Calculated properties

r2SCAN+rVV10 predicts that amorphous Sn44Zn30Si14In12 oxide (remark: a learned potential made the glass) has an ε_∞ of 3.92 and a zero-frequency dielectric constant of 13.3.
r2SCAN+rVV10 predicts that amorphous Zn60Ga20W20 oxide (remark: a learned potential made the glass) has an ε_∞ of 3.97 and a zero-frequency dielectric constant of 14.9.
r2SCAN+rVV10 gives amorphous 65.8SiO2–20.1Y2O3–14.1B2O3 (mol%) (remark: a learned potential made the glass) an ε_∞ of 2.72 and a zero-frequency dielectric constant of 7.45.
r2SCAN+rVV10 gives amorphous 65.5ZnO–17Ga2O3–17.5ZrO2 (mol%) (remark: a learned potential made the glass) an ε_∞ of 4.00 and a zero-frequency dielectric constant of 14.5.
r2SCAN+rVV10 predicts that amorphous Zr60Mg40 oxide (remark: a learned potential made the glass) has an ε_∞ of 4.14 and a zero-frequency dielectric constant of 22.2.
r2SCAN+rVV10 gives amorphous 43ZnO–40SnO2–17HfO2 (mol%) (remark: a learned potential made the glass) an ε_∞ of 4.29 and a zero-frequency dielectric constant of 16.8.
r2SCAN+rVV10 gives amorphous Ge30As6Te64 (remark: a learned potential made the glass) an ε_∞ of 15.8 and a zero-frequency dielectric constant of 26.5.
r2SCAN+rVV10 gives amorphous Si25Sb15Se60 (remark: a learned potential made the glass) an ε_∞ of 6.11 and a zero-frequency dielectric constant of 8.84.
r2SCAN+rVV10 gives amorphous 61.4ZrO2–13.6Ta2O5–25TiO2 (mol%) (remark: a learned potential made the glass) an ε_∞ of 4.74 and a zero-frequency dielectric constant of 23.9.
r2SCAN+rVV10 gives amorphous 71.2In2O3–19.8ZnO–9Al2O3 (mol%) (remark: a learned potential made the glass) an ε_∞ of 4.37 and a zero-frequency dielectric constant of 16.7.
r2SCAN+rVV10 gives amorphous 69.3HfO2–25.5Al2O3–5.2Nb2O5 (mol%) (remark: a learned potential made the glass) an ε_∞ of 3.87 and a zero-frequency dielectric constant of 15.2.
r2SCAN+rVV10 predicts that amorphous 58.7In2O3–33.3HfO2–7.9SnO2 (mol%) (remark: a learned potential made the glass) has an ε_∞ of 4.38 and a zero-frequency dielectric constant of 16.5.
r2SCAN+rVV10 gives amorphous 54SiO2–24.1B2O3–21.9Al2O3 (mol%) (remark: a learned potential made the glass) an ε_∞ of 2.29 and a zero-frequency dielectric constant of 4.75.
r2SCAN+rVV10 gives amorphous Si67P23Al10 oxide (remark: a learned potential made the glass; the cells have voids) an ε_∞ of 2.20 and a zero-frequency dielectric constant of 4.14.
r2SCAN+rVV10 gives amorphous 58SiO2–33CaO–9ZrO2 (mol%) (remark: a learned potential made the glass) an ε_∞ of 2.75 and a zero-frequency dielectric constant of 8.55.
r2SCAN+rVV10 predicts that amorphous Hf58Al25Ta17 oxide (remark: a learned potential made the glass) has an ε_∞ of 4.10 and a zero-frequency dielectric constant of 18.4.
r2SCAN+rVV10 predicts that amorphous Si0.86Mg0.14O1.353N0.338 (remark: a learned potential made the glass) has an ε_∞ of 2.59 and a zero-frequency dielectric constant of 5.41.
r2SCAN+rVV10 gives amorphous Si90Mg10 oxynitride with 25% N (remark: a learned potential made the glass) an ε_∞ of 2.59 and a zero-frequency dielectric constant of 5.27.
r2SCAN+rVV10 predicts that amorphous As45Se55 (remark: a learned potential made the glass) has an ε_∞ of 8.81 and a zero-frequency dielectric constant of 13.3.
r2SCAN+rVV10 gives amorphous Si50Ge22Ti22Ba6 oxide (remark: a learned potential made the glass) an ε_∞ of 2.72 and a zero-frequency dielectric constant of 6.72.
r2SCAN+rVV10 gives amorphous Si0.93Al0.07O0.824N0.761 (remark: a learned potential made the glass) an ε_∞ of 3.07 and a zero-frequency dielectric constant of 6.23.
r2SCAN+rVV10 gives amorphous 58Ta2O5–42La2O3 (mol%) (remark: a learned potential made the glass) an ε_∞ of 4.22 and a zero-frequency dielectric constant of 21.9.
r2SCAN+rVV10 gives amorphous 64.2SnO2–23.5In2O3–12.3SiO2 (mol%) (remark: a learned potential made the glass) an ε_∞ of 4.13 and a zero-frequency dielectric constant of 14.0.
r2SCAN+rVV10 predicts that amorphous 66.7SiO2–19B2O3–14.3MgO (mol%) (remark: a learned potential made the glass) has an ε_∞ of 2.27 and a zero-frequency dielectric constant of 4.65.